First-principles data

Crystal	Space group	System	experiment	Method	Result
YSeCl	Pmmn, No. 59	gap: HSE06, wavelength: 589, thickness: 500	-	r2SCAN+D4 with independent particles and HSE06's gap, at long wavelengths	long-wave refractive index by independent particles 2.15; long-wave birefringence by independent particles 0.240
GeSe	Pmmn	-	-	optB86b-vdW	net magnetic moment 0.00 μB per atom
PdH	P63mc, No. 186	-	PdH (Fm-3m): superconducting temperature = 9 K (approximate, H/Pd about 1)	anisotropic Eliashberg theory in PBEsol	superconducting temperature by anisotropic Eliashberg theory 5.4 K
Zr3B2N2	R-3m	-	-	PBEsol	phonon-limited resistivity at 300 K along the best direction 10.01 μΩ cm; ratio of the highest to the lowest resistivity by direction 1.70; phonon-limited resistivity at 77 K by Ziman's formula 0.74 μΩ cm; rise of the phonon-limited resistivity with temperature at 300 K 0.47 % per K; Drude lifetime of the electrons at 300 K 15.2 fs; plasma energy in PBEsol 5.26 eV